With r2SCAN meta-GGA, we obtain for the (110) surface plane of TaPd2Zn in P4/mmm (8.0 Å thick film) a work function of 4.50 eV.

Calculations on Sr2Ca4La in P3m1 with r2SCAN meta-GGA yield a lattice constant a of 3.991 Å, a lattice constant c of 23.25 Å, a density of 2.456 g/cm³, a mean distance to the nearest neighbour of 3.950 Å and a shortest distance between two atoms of 3.901 Å.